First-principles data

- amorphous mixed oxide of indium, gallium and zinc in the atomic proportions 4:2:3, Ga atom (bonded to 5 O; to 4 O without the defect; 3.51 Å from the defect) at an O vacancy (charge 0; the missing O was bonded to 2 In and 1 Zn; nearest metals In at 1.8 Å, Zn at 2.0 Å, In at 2.1 Å, In at 3.5 Å and Ga at 3.5 Å): HSE06 on r2SCAN geometries (remark: such values missed their lab check; a learned potential made the glass) quadrupole coupling C_Q of ⁷¹Ga -18.1 MHz
- single indium atom on the (100) face of iron: RPBE distance to the nearest Fe atom (at the easiest hop's saddle) 2.69 Å, height above the clean surface's outermost atom (at the easiest hop's saddle) 2.04 Å, Bader charge (at the easiest hop's saddle) 0.12 e, magnitude of its Hirshfeld spin moment (at the easiest hop's saddle) 0.04 μB
- dissociation of cod* into cyclo[CCH$_{2}$CH$_{2}$CHCHCH$_{2}$CH$_{2}$CH]* and H* on Rh(100), cod: 1,5-cyclooctadiene: rev-vdW-DF2 C-H distance in the transition state (breaking bond) 1.48 Å, magnitude of the transition state's imaginary frequency (rigid slab) 794 cm-1, net Bader charge on the adsorbate in the transition state -0.33 e, zero-point correction to the forward barrier -0.18 eV
- amorphous mixed oxide of indium, gallium and zinc in the atomic proportions 3:1:1, In atom (bonded to 5 O; 2.72 Å from the defect) at interstitial H (charge -1; as a hydroxyl; nearest metals In at 2.3 Å, Zn at 2.3 Å, Zn at 2.6 Å, In at 2.7 Å and In at 2.8 Å): LAK on r2SCAN geometries (remark: such values missed their lab check, which had only other elements; a learned potential made the glass; it may ionize in a larger cell; metals trap two of the electrons, and in HSE06 such forms are almost never as stable as charge +1; the sign means little, as η is near 1) quadrupole coupling C_Q of ¹¹⁵In 217 MHz
- tetragonal P4mm PbZr$_{0.5}$Ti$_{0.5}$O$_{3}$(001) ferroelectric capacitor with Cu(001) electrodes under short-circuit boundary conditions, 16 cation planes thick, ending in (Zr,Ti)O2 below and PbO above, ordered alloy, fcc Cu strained to fit the film, single domain, polarized toward the top interface: LDA on r2SCAN+rVV10 geometries (remark: the same calculation in HSE06 missed its lab check) electron barrier (interface that the polarization points away from) 1.16 eV, electron barrier (interface that the polarization points toward) 0.70 eV, hole barrier (interface that the polarization points away from) 1.19 eV, hole barrier (interface that the polarization points toward) 1.65 eV
- bare (110)-oriented In$_{0.5}$Ga$_{0.5}$As substrate, etch step Cl2(g) → Cl (on 1 As) + Cl (on 1 Ga) (Cl2 breaking its Cl-Cl bond), 1.46 nm² cell: HSE06-D3(BJ)//r2SCAN+rVV10 (remark: not checked against measurements; the alloy is an ordered stand-in) reaction energy (from the separated reactants to the product) -2.89 eV
- amorphous mixed oxide of indium, gallium and zinc in the atomic proportions 1:4:1, O atom (bonded to 3 Ga; 3.66 Å from the defect) at interstitial H (charge +1; as a hydroxyl; nearest metals Ga at 2.4 Å, Zn at 2.5 Å, Ga at 3.1 Å, Ga at 3.2 Å and Ga at 3.3 Å): LAK on r2SCAN geometries (remark: such values missed their lab check; a learned potential made the glass; includes a lasting rearrangement of the glass) quadrupole coupling C_Q of ¹⁷O 5.37 MHz
- isolated Nb adatom at the A step of stepped Ni(111) (square microfacet): transition-state theory on RPBE (remark: the same calculation in r2SCAN+rVV10 missed its lab check on barriers; the adatom is metastable, as it's lower once it enters or rearranges the surface) rate per path of descending the step by a hop (25 °C) 1.2e-07 s⁻¹, rate per path of descending the step by a hop (100 °C) 0.00097 s⁻¹, rate per path of descending the step by a hop (250 °C) 26 s⁻¹, rate per path of descending the step by a hop (400 °C) 7600 s⁻¹
- Cu [Fm-3m], randomly placed Re atoms on Cu sites, 12.0 per 100 lattice sites, atoms at rest, averaged over directions: PBEsol + Kubo-Greenwood residual resistivity 145 μΩ cm, residual resistivity per defect concentration 12 μΩ cm per % of sites
- W2C [P-31m], Mn migration by the vacancy mechanism, on W's site, paired with a vacancy of W: DFT (r2SCAN) Bader charge of Mn (at the transition state) 0.71 e, magnetic moment of Mn (at the transition state) 2.81 μB, relaxation volume (at the transition state) -5.5 Å³, shortest Mn-C distance (at the transition state) 2.02 Å, shortest Mn-W distance (at the transition state) 2.54 Å
- orthorhombic TiSi$_{2}$ [Cmcm, No. 63], indium diffusion by exchange with a vacancy, on Si's site, paired with a vacancy of Si, axes a < c < b, rich limits set by the pure elements or spontaneous vacancies, ignoring other compounds: optB86b-vdW on r2SCAN geometries (remark: the same calculation in r2SCAN missed its lab check; diffusion in real samples may be far faster) activation energy of diffusion with equilibrium vacancies (Ti-rich) 0.53 eV, activation energy of diffusion with equilibrium vacancies (Si-rich) 1.38 eV
- H_Ru defect 2.2 Å beneath the CsCl-type RuSi(110) surface with mixed Ru/Si termination, H sits at the side of the vacancy, whose formation is included: rev-vdW-DF2 (remark: this method missed its lab check on pure metals) substitution energy (H taken from gaseous ½ H2, Ru returned to solid Ru) 2.46 eV, segregation energy (from the like site 4.2 Å deep, negative if this site is favored) -0.29 eV
- gaseous P(NH2)2, name: diamidophosphorus: binary-encounter-Bethe (BEB) theory on G0W0 levels//ωB97X-D3(BJ) (remark: not checked against measurements) electron-impact ionization rate coefficient (Maxwellian electrons, kT = 2 eV) 7.5e-16 m³/s, electron-impact ionization rate coefficient (Maxwellian electrons, kT = 3 eV) 3.9e-15 m³/s, electron-impact ionization rate coefficient (Maxwellian electrons, kT = 5 eV) 1.9e-14 m³/s, electron-impact ionization rate coefficient (Maxwellian electrons, kT = 10 eV) 7.8e-14 m³/s
- 4H-SiC [P63mc], Ca on Si's site, 4H polytype, quasi-cubic (k) Si site, charge +1, 3 unpaired electrons: PBEsol (partly with r2SCAN force constants) + T-matrix (remark: not checked against measurements; the defect's scattering is probably a little low; a charged defect's resonance can depend on the cell's size; leaves out scattering by the defect's spin or reorientation; from a small supercell, whose images affect the defect strongly) lowest resonant phonon-scattering frequency (sharp or broad, from the scattering phase shifts) 3.9 THz
- amorphous oxide of In and Zn in the atomic ratio 1:5, Zn atom (bonded to 4 O at 1.94 to 2.05 Å) (the higher in coupling of 2 such), defect-free, quenched sample 3: LAK on r2SCAN geometries (remark: such values missed their lab check; a learned potential made the glass) quadrupole coupling C_Q of ⁶⁷Zn 16.9 MHz
- reaction SiH3CH3* → CH3* + SiH3* on Si-terminated PtSi(011) (axes b < a < c) precovered with 4.4 PF3 per nm², 1.58 nm² cell: harmonic transition-state theory on rev-vdW-DF2 (remark: this method missed its lab check on clean surfaces' barriers; the layer rearranges into a lower form than its reference; counts from the reactant's rearranged layer; the search may have missed a lower arrangement of the layer) log10 of the forward rate constant in s⁻¹ (200 °C) -2.8, log10 of the forward rate constant in s⁻¹ (300 °C) -0.5, log10 of the forward rate constant in s⁻¹ (400 °C) 1.1
- SiH$_{3}$Cl(ads) → SiH$_{3}$(ads) + Cl(ads) on iPr-dad-precovered (0.6 nm⁻²) Ni/Si-terminated NiSi(111), 1.54 nm² cell, iPr-dad: 1,4-diisopropyl-1,4-diazabutadiene: RPBE//rev-vdW-DF2 (remark: an adsorbed state may be short-lived; the saddle is mainly another motion than the bond's breaking; further bonds break past the saddle) activation barrier from the adsorbed reactant 0.26 eV
- amorphous oxide of Ga and Zn in the atomic ratio 5:1, O atom (neighbours Ga at 1.82 Å (which has 3 O), Ga at 1.82 Å (4 O), Zn at 2.17 Å (4 O); 2.9 Å from the defect) at an O vacancy with one H 2.3 Å away (charge 0; as H on metal; the missing O was bonded to 3 Ga; the metals nearest to the vacant site are Ga at 1.8 Å, Ga at 2.0 Å, Ga at 2.2 Å, Ga at 3.1 Å and Zn at 3.4 Å): HSE06 on r2SCAN geometries (remark: a learned potential made the glass; this form is never the stable one in HSE06) net s spin on the atom (in its PAW sphere) 0.004 electrons, net p spin on the atom (in its PAW sphere) 0.054 electrons
- CaF$_{2}$(111), ligand transfer F* + HCl → Cl* + HF, which hands Cl to a top Ca atom (originally bonded to 7 F), 1.52 nm² cell: ωB97M-V//r2SCAN+rVV10 (remark: not checked against measurements) energy of the most strongly bound state found (relative to the separated reactants) -0.80 eV, reaction energy (from the most strongly bound state found to the separated products) 0.60 eV
- rutile GeO2 (P42/mnm) with Cl on 1.04% of the O sites (7.5×10²⁰ cm⁻³), periodic array of neutral dopants, at the undoped r2SCAN lattice, no spin-orbit coupling: TASK on r2SCAN geometries (remark: not checked against measurements) band velocity relative to the undoped band's (corrected for the array's band folding, at the Fermi surface) 0.97, spectral weight kept by the unfolded band (at the Fermi surface) 96 %, share of the band on Cl (at the Fermi surface) 1.2 %, share of the band on the replaced atom before doping (at the Fermi surface) 0.4 %
- transition state of the gas-phase reaction MoH2Cp2 + Si(NH2)(OSiH3)3 → MoH(NH2)Cp2 + SiH(OSiH3)3, singlet path; second reactant: a molecular model of an amino group on oxide; surface modeled: silicon oxynitride: ωB97X-D3(BJ) Si-H distance (forming bond) 1.53 Å, Si-H Mayer bond order (forming bond) 0.69
- gaseous IrO2Br2, name: dibromodioxoiridium: binary-encounter-Bethe (BEB) theory on G0W0 levels//ωB97X-D3(BJ) (remark: not checked against measurements) total electron-impact ionization cross section at 10 eV 0.0126 Å², total electron-impact ionization cross section at 12 eV 0.511 Å², total electron-impact ionization cross section at 15 eV 2.37 Å², total electron-impact ionization cross section at 20 eV 6.06 Å², total electron-impact ionization cross section at 30 eV 11.0 Å², total electron-impact ionization cross section at 50 eV 15.1 Å²
- hydrolytic Si–N scission mediated by aqueous H3PO4 in a SiF3-NHSi(OH)3 cluster representing silicon nitride, microsolvated by 3 additional waters, etchant at 1 mol L⁻¹, second alternative to the lowest-energy path found, associative mechanism: ωB97M-V/C-PCM//B3LYP-D4 (remark: this method missed its lab check; ωB97M-V's Si-N barriers are far below those from measured etch rates) Gibbs energy barrier at 25 °C (largest rise from the reactants or any minimum reached first) 72.8 kJ/mol
- hafnon (HfSiO$_{4}$), germanium on the hafnium site (Ge$_\text{Hf}$), net spin 0 μB at charge 0 and 1 μB at charge -1: HISS + one-dimensional multiphonon theory with HSE06 coupling (remark: one charge is never the lowest (negative U); from an extrapolated curve; such values missed their lab check badly, and real capture can be far faster) direct multiphonon capture cross-section at 300 K (electron capture at charge 0) 4.5e-18 cm²
- polar Pca2₁ ZrO$_{2}$ with cation-site fractions of 3.12% Ca and 3.12% W, stress-free, one quasi-random Zr30CaWO64 cell, single domain, axis 1 the long one and 3 along the polarization as counted from fluorite: r2SCAN+rVV10 (remark: not checked against measurements) elastic constant C11 346 GPa, elastic constant C22 373 GPa, elastic constant C33 360 GPa, elastic constant C23 121 GPa, elastic constant C13 100 GPa, elastic constant C12 133 GPa
- 2×1-reconstructed (001) face of Si$_{0.25}$Ge$_{0.75}$ otherwise covered with hydrogen, band of the rock of GeH3 bonded to Si (mixed with the motion of the slab's own bonds; 4 modes per cell) at the reacting site after the step Ge2H6(g) → GeH3* + GeH3* (at the two atoms of one dimer (bare Si and bare Si)), 2.5 nm² cell: r2SCAN+rVV10 (remark: not checked against measurements; the product may have lower forms) infrared intensity (per cell, field normal to the surface) 0.6 km/mol
- a shorted capacitor of polar (Pca21) HfO2 (001) between IrAl(110) electrodes, 8 cation planes thick, CsCl-type IrAl strained to fit the film, abrupt single-domain model, polarization counted from cubic fluorite, polarized from bottom to top, with one O moved from the film's outermost layer into the electrode at the bottom interface, one per 79 Å², neutral cell, planes counted from the interface that the polarization points away from: r2SCAN+rVV10 (remark: not checked against measurements) out-of-plane polar cation-anion offset in cation plane 2 0.29 Å, out-of-plane polar cation-anion offset in cation plane 3 0.30 Å, out-of-plane polar cation-anion offset in cation plane 4 0.30 Å, out-of-plane polar cation-anion offset in cation plane 5 0.31 Å, out-of-plane polar cation-anion offset in cation plane 6 0.31 Å, out-of-plane polar cation-anion offset in cation plane 7 0.32 Å
- SiMe3(NMe2) adsorbed on bare Ge(111), with adatoms and rest atoms (2×2), coverage 0.60 per nm², intact: r2SCAN+rVV10 shortest bond from adsorbate N to surface Ge 2.23 Å, largest change in Si-N bond length on adsorption 0.083 Å, largest change in C-N bond length on adsorption 0.028 Å, largest change in Si-C bond length on adsorption -0.020 Å
- otherwise H-covered diamond(110), reaction BH2* → BH* + H* (decomposition of an adsorbed fragment; the group's H moves to a surface C atom that is bonded to its site) at two bonded surface atoms (C-BH2 and bare C), 1.07 nm² cell: RPBE//r2SCAN+rVV10 (remark: not checked against measurements; other bonds change too; the surface rearranged as it relaxed) reaction energy 0.26 eV
- Co(0001) (clean surface), surface Co atom (bonded to 9 Co, and to C and Al of the adsorbate; 0.1 Å above the adsorbate-free surface's top heavy atom) beside the adsorbed product of the step AlMe* → Al* + Me* (earlier: AlMe3 monomer dissociates at its bond to Me, then the fragment gives Me to the face), coverage 1.19 per nm²: r2SCAN on r2SCAN+rVV10 geometries (remark: the product may have lower forms) Bader charge of Co (ground state) 0.11 e, Bader charge of Co (with the core hole, counting its charge) 0.00 e, local spin moment of Co (ground state) 1.86 μB, local spin moment of Co (with the core hole) 0.46 μB
- wurtzite GaN, manganese–lithium complex (Mn$_\text{Ga}$–Li$_\text{Ga}$), charge 0, spin 1, about Cs symmetry, nucleus: Ga with 4 N at 1.93 to 2.01 Å, 3.2 Å from the atom with the most spin, mean of 2 alike: hybrid DFT (HSE06) quadrupole coupling eQVzz/h of ⁶⁹Ga 20.1 MHz, field-gradient asymmetry η 0.20, net spin on the atom (in its Voronoi cell) 0.008 electrons, net s spin on the atom (in its PAW sphere) 0.003 electrons, net p spin on the atom (in its PAW sphere) 0.006 electrons
- (0001) face of β-Si$_{3}$N$_{4}$ bearing 6.0 NH$_{2}$ and 6.0 NH per 100 Å², reaction N-H* + Zr(OMe)4 → N-Zr(OMe)3* + MeOH (first ligand exchange), 1.50 nm² cell: transition-state theory on rev-vdW-DF2//r2SCAN+rVV10 (remark: r2SCAN+rVV10 missed its lab check on barriers; the products lie above the transition state) log10 of the rate constant of crossing the barrier in s⁻¹ (from the adsorbed state, 100 °C) 3.9, log10 of the rate constant of crossing the barrier in s⁻¹ (from the adsorbed state, 200 °C) 5.6, log10 of the rate constant of crossing the barrier in s⁻¹ (from the adsorbed state, 300 °C) 6.8, log10 of the rate constant of crossing the barrier in s⁻¹ (from the adsorbed state, 400 °C) 7.6